formula & case & functional & remark & E$_B$(Ru 3d5/2) (E$_F$ = 0, calibrated to one experimental line) [eV] & Ru 3d5/2 chemical shift referenced to the substrate's own Ru 3d5/2 line [eV] & Ru 3d5/2 XPS shift due to initial-state effects, measured from the substrate's own peak [eV] & final-state component of the Ru 3d5/2 CLS (referenced to the substrate line) [eV] \\
\hline
Ru(0001) with 1 ML of H in fcc sites & surface Ru atom (bonded to 2 H and 9 Ru, and to Br of the adsorbate; level with the adsorbate-free surface's top heavy atom; one of 3 alike) beside adsorbed atomic Br, θ = 0.99 nm⁻² & r2SCAN ΔSCF on r2SCAN+rVV10 geometries & a bond of the surface opens & 279.84 & -0.15 & -0.09 & -0.06 \\